an O vacancy with 2 N in place of 2 O beside it near the interface of amorphous HfO2 on amorphous In2O3, 2.0 Å into the amorphous HfO2 from interface 1 by r2SCAN (remark: one site in one model; a nearby site is lower; a lower state of another sort isn't counted; includes a wider rearrangement of the stack; an unsure charge correction; the same calculation in HSE06 missed its lab check) => transition level above valence band of amorphous In2O3 (+4/+3) 0.53 eV